Computed values

Task: estimate the r2SCAN result for AlGaNi4Ti2 (P4/mmm, #123).
Answer: V/N 12.4 Å³/atom

Task: estimate the r2SCAN result for Au4MnZn2 (I4/mmm, #139).
Answer: V/N 17.4 Å³/atom

Task: estimate the r²SCAN+rVV10 result for Cs2LiPa2Se6 (C2/m, #12).
Answer: V/N 34.3 Å³/atom

Q: What does r2SCAN give for Ba4GaO (P21/m, #11)?
A: The V/N is 40.7 Å³/atom.

Q: What does r2SCAN give for CoHfKSe3 (P21/m, #11)?
A: The V/N is 24.8 Å³/atom.

Q: What does r2SCAN give for Ag2As3Mg3O12 (C2/c, #15)?
A: The V/N is 12.4 Å³/atom.

Q: What does r²SCAN+U give for InGa2NpI6 (R3)?
A: The V/N is 44.0 Å³/atom.

Task: estimate the r²SCAN+rVV10 result for Ba4N2Cl (R-3m).
Answer: V/N 30.5 Å³/atom

Q: What does r2SCAN give for AgCu2Y2 (Cmmm, #65)?
A: The V/N is 20.4 Å³/atom.

Q: What does r2SCAN give for Al6LaY5 (Immm, #71)?
A: The V/N is 24.0 Å³/atom.

Task: estimate the r2SCAN result for CaF6Sn (P312, #149).
Answer: V/N 15.2 Å³/atom

Q: What does r2SCAN give for Ru12Si7Zr2 (P-6, #174)?
A: The V/N is 14.3 Å³/atom.